DFT results

PBE gives Al substituting for Cd in CdHgSe2 (space group P3m1) (1 in 9) (remark: doubtful: it includes the strain energy of another functional's geometry) a ΔE_sub of -0.05 eV.
PET-OMat-S (machine-learned potential) gives a neutral Sr vacancy (V_Sr) in trigonal Cd2SrPSb (space group P3m1, trigonal) (30-site supercell, all Δμ = 0 relative to the elemental phases) a defect formation enthalpy ΔHf of 3.37 eV.
PET-OMat-S (machine-learned potential) predicts that the (11-20) surface of In3Al2P5 (space group R3m) (8.1 Å film) has an E_surf of 0.62 J m⁻².
PBE gives a (100) film of AlSb (about 14 Å thick, with As for the outermost Sb) a mean nearest-neighbour distance of 2.709 angstrom, a thickness d from the bottommost to the topmost atom of 10.19 angstrom and a minimum distance d_min from a substitution site to any atom in the rest of the slab of 2.639 angstrom.
LDA predicts that a thin film exposing the (101) face of Cu2BaAs2 (approximately 8 Å thick, indexed in the unit cell of the ordered structure) has a computed band-gap energy of 0.00 eV.
PET-OMAD-S (machine-learned potential) predicts that In4AlAs2P2Sb (space group C2) has a heat of formation of -0.21 eV atom⁻¹.
r2SCAN+rVV10 predicts that an ultrathin sheet of trigonal Ge2Sc2Se5 (space group P-3m1, trigonal) (2-layer) has an ionisation energy of 5.94 eV.
LDA predicts that substitutional Zn on the Ga site (Zn_Ga) in tetragonal AlGaP2 (space group P-4m2, tetragonal) (substitution level 1/8) (remark: doubtful: it includes the strain energy of another functional's geometry) has a ΔE_sub of 0.98 eV.
PBE predicts that monoclinic GaInSb2 (space group Cm, monoclinic) has a volume per atom of 33.3 A^3/atom.
SevenNet-l3i5 (machine-learned potential) predicts that tetragonal Fe3C2 (space group I4/mmm, tetragonal) (remark: doubtful: it relaxed to a cell whose proportions differ from the given one's by over 8%; without LO-TO splitting) has an ω_max(Γ) of 706 cm-1.
PBE predicts that substitutional Ga on the Si site (Ga_Si) (site 1 of 2) in trigonal MoSiC2 (space group P3m1, trigonal) (25% Ga doping) has a N(E) within ~0.4 eV of EF of 0.446 states/eV per atom.
PBE gives a sheet of H3OCl a computed largest energy gap near the Fermi level of 5.887 eV and a computed E_LUMO − E_HOMO of 5.887 eV.
HSE06@PBE gives the (010) surface of monoclinic AlGa3InAs5 (space group Cm, monoclinic) (slab thickness = 8.3 Å) an ionisation energy of 5.41 eV.
LDA gives a sheet of rhombohedral BiI3 (space group R-3) (2 layers) an electron affinity of 4.36 eV.
r2SCAN predicts that the (010) surface of monoclinic Ti2FeS2Se2 (space group C2/m, monoclinic) (slab thickness = 8.4 Å) (remark: doubtful) has a DOS at the Fermi level of 0.496 states/eV per atom.
PBE gives the (101) surface of tetragonal NiMo (space group P4/nmm, tetragonal) (slab thickness = 10.9 Å) an E_surf of 2.59 J m⁻².
WC gives the (010) surface of FeSb2 (space group Pnnm) (9.6 Å film) (remark: doubtful) a work function Φ of 4.67 eV.
r2SCAN predicts that monoclinic Cr5Te8 (space group C2/m) has a N(E) within ~0.4 eV of EF of 0.277 states/eV per atom, a spin polarization near the Fermi level of 60.84 % and a highest spin moment of any atom of 3.150 μB.
r2SCAN gives a neutral Cu vacancy (Vac_Cu) in cubic VCu3Se4 (space group P-43m, cubic) (supercell of 32 atoms) a mean radial displacement of the defect's first coordination shell (positive outward) of -0.070 angstrom and a maximum host-atom displacement Δr_max of 0.075 angstrom.
rev-vdW-DF2 predicts that a neutral Se vacancy (V_Se) (site 1 of 2) in trigonal GeSSe (space group P3m1, trigonal) (supercell of 24 atoms) has a N(E) within ~0.4 eV of EF of 0.250 states/eV per atom.
r2SCAN gives substitutional P on the Se site (P_Se) (next to 1 Sn and 2 Ti) in monoclinic SnTiSe4 (space group P2/m, monoclinic) (substitution level 1/16) (remark: doubtful: it includes the strain energy of another functional's geometry) a ΔE_sub of 1.55 eV.
LDA predicts that the (0001) surface of rhombohedral Bi (space group R-3m, rhombohedral) (slab thickness = 7.8 Å) (remark: doubtful) has a N(E) within ~0.2 eV of EF of 0.108 states/eV per atom.
LDA predicts that a neutral Ge vacancy (V_Ge) (site 3 of 4) in monoclinic SiGe (space group Pm, monoclinic) (32-atom cell, Ge-rich growth conditions) (remark: doubtful: it includes the strain energy of another functional's geometry) has a defect formation enthalpy ΔHf of 3.32 eV.
MACE-MPA-0 (machine-learned potential) gives monoclinic GaAlIn2O6 (space group Cm, monoclinic) a heat of formation of -2.15 eV atom⁻¹.